DFT results

At the r2SCAN-D4/SMD//B3LYP-D4 with 12 explicit outer waters level, the conversion of [Ta(C6H6O7)(OH)3(H2O)] to [Ta(C6H5O7)(OH)3]⁻ in water by H⁺ dissociation coupled with H2O elimination (ligand, in any protonation state: citrate) (remark: the same calculation in ωB97M-V/SMD missed its lab check; the method's mean absolute error on like measurements is 2.6 log units) shows an acidity constant pK_a at 25 °C of -3.4.

According to r2SCAN-D4/SMD//B3LYP-D4 with 12 explicit outer waters, the loss of H⁺ from [CoF(H2O)5]⁺ to give [CoF(OH)(H2O)4] in water (remark: the same calculation in ωB97M-V/SMD missed its lab check; the method's mean absolute error on like measurements is 2.6 log units) has an acidity constant pK_a at 25 °C of 7.2.

According to ωB97M-V/SMD//B3LYP-D4 with 12 explicit outer waters plus a DLPNO-CCSD(T) correction found without them, the aqueous equilibrium [Sn(OH)3(H2O)3]⁺ ⇌ [Sn(OH)4(H2O)2] + H⁺ (remark: the same calculation in ωB97M-V/SMD missed its lab check; the method's mean absolute error on like measurements is 1.9 log units; a structure keeps a stray imaginary mode) has an acidity constant pK_a at 25 °C of 4.1.

According to r2SCAN-D4/SMD//B3LYP-D4 with no outer waters and a literature proton hydration energy, the loss of H⁺ from [RuF4(H2O)2]⁻ to give [RuF4(OH)(H2O)]²⁻ in aqueous solution (remark: the same calculation in ωB97M-V/SMD missed its lab check; the method's mean absolute error on like measurements is 4.0 log units) has an acidity constant pK_a at 25 °C of 11.3.

According to ωB97M-V/C-PCM//B3LYP-D4 with no outer waters and a literature proton hydration energy, the aqueous equilibrium [Co(NH2OH)(H2O)5]²⁺ ⇌ [Co(NH2OH)(OH)(H2O)4]⁺ + H⁺ (ligand, in any protonation state: hydroxylamine) (remark: the same calculation in ωB97M-V/SMD missed its lab check) has an acidity constant pK_a at 25 °C of 2.3.

According to PBE0-D3(BJ)/SMD//B3LYP-D4 with no outer waters and a literature proton hydration energy, the aqueous equilibrium [MoOF4(OH)]⁻ ⇌ [MoO2F4]²⁻ + H⁺ (remark: the same calculation in ωB97M-V/SMD missed its lab check; the method's mean absolute error on like measurements is 4.1 log units) has an acidity constant pK_a at 25 °C of 0.5.

At the ωB97M-V/SMD//B3LYP-D4 with 12 explicit outer waters plus a DLPNO-CCSD(T) correction found without them level, the aqueous-phase deprotonation step [SbF(OH)2(H2O)] → [SbF(OH)3]⁻ + H⁺ (remark: the same calculation in ωB97M-V/SMD missed its lab check; the method's mean absolute error on like measurements is 1.9 log units) shows an acidity constant pK_a at 25 °C of 7.7.

At the PBE0-D3(BJ)/SMD//B3LYP-D4 with 12 explicit outer waters level, the aqueous-phase deprotonation step [NiCl2(H2O)4] → [NiCl2(OH)(H2O)3]⁻ + H⁺ (remark: the same calculation in ωB97M-V/SMD missed its lab check; the method's mean absolute error on like measurements is 2.2 log units) shows an acidity constant pK_a at 25 °C of 9.4.

At the LC-ωPBE-D3(BJ)/SMD//B3LYP-D4 with no outer waters and a literature proton hydration energy level, the aqueous equilibrium [As(H2PO4)(OH)2] ⇌ [As(HPO4)(OH)2]⁻ + H⁺ (ligand, in any protonation state: phosphate) (remark: the same calculation in ωB97M-V/SMD missed its lab check; the method's mean absolute error on like measurements is 4.1 log units) shows an acidity constant pK_a at 25 °C of 2.4.

At the r2SCAN-D4/SMD//B3LYP-D4 with 12 explicit outer waters level, the dissociation of [Mo(NH3)(H2O)5]³⁺ into [Mo(NH3)(OH)(H2O)4]²⁺ and H⁺ in water (remark: the same calculation in ωB97M-V/SMD missed its lab check; the method's mean absolute error on like measurements is 2.6 log units) shows an acidity constant pK_a at 25 °C of 2.0.

According to ωB97M-V/SMD//B3LYP-D4 with 12 explicit outer waters, the aqueous-phase deprotonation step [Ta(C2H3O2)(OH)4(H2O)] → [Ta(C2H3O2)(OH)5]⁻ + H⁺ (ligand, in any protonation state: acetate) (remark: this method missed its lab check; the method's mean absolute error on like measurements is 1.6 log units) has an acidity constant pK_a at 25 °C of 3.7 and a ΔG°_rxn(25 °C) of 21.2 kJ mol⁻¹.

According to LC-ωPBE-D3(BJ)/SMD//B3LYP-D4 with no outer waters and a literature proton hydration energy, H⁺ release from aqueous [Ga(C6H6O7)(H2O)4]⁺ with elimination of H2O to form dissolved [Ga(C6H5O7)(H2O)3] (ligand, in any protonation state: citrate) (remark: the same calculation in ωB97M-V/SMD missed its lab check; the method's mean absolute error on like measurements is 4.1 log units) has an acidity constant pK_a at 25 °C of -0.7.

According to PBE0-D3(BJ)/SMD//B3LYP-D4 with 12 explicit outer waters, the loss of H⁺ from [Cu(C2H8N2)(H2O)]⁺ to give [Cu(C2H8N2)(OH)] in water (ligand, in any protonation state: ethylenediamine) (remark: the same calculation in ωB97M-V/SMD missed its lab check; the method's mean absolute error on like measurements is 2.2 log units) has an acidity constant pK_a at 25 °C of 6.8.

At the ωB97M-V/SMD//B3LYP-D4 with 12 explicit outer waters level, the aqueous equilibrium [ReO3Cl(H2O)2] ⇌ [ReO3Cl(OH)(H2O)]⁻ + H⁺ (remark: this method missed its lab check; the method's mean absolute error on like measurements is 1.6 log units; a species may have a lower form) shows an acidity constant pK_a at 25 °C of 3.4 and a ΔG°_rxn(25 °C) of 19.5 kJ mol⁻¹.

According to r2SCAN-D4/SMD//B3LYP-D4 with no outer waters and a literature proton hydration energy, the aqueous equilibrium [MoO2(C2O4)(H2O)2] ⇌ [MoO2(C2O4)(OH)(H2O)]⁻ + H⁺ (ligand, in any protonation state: oxalate) (remark: the same calculation in ωB97M-V/SMD missed its lab check; the method's mean absolute error on like measurements is 4.0 log units) has an acidity constant pK_a at 25 °C of -7.6.

According to r2SCAN-D4/SMD//B3LYP-D4 with 12 explicit outer waters, the reaction [Zn(C2H8N2)(H2O)4]²⁺ ⇌ [Zn(C2H8N2)(OH)(H2O)3]⁺ + H⁺ in aqueous solution (ligand, in any protonation state: ethylenediamine) (remark: the same calculation in ωB97M-V/SMD missed its lab check; the method's mean absolute error on like measurements is 2.6 log units) has an acidity constant pK_a at 25 °C of 7.5.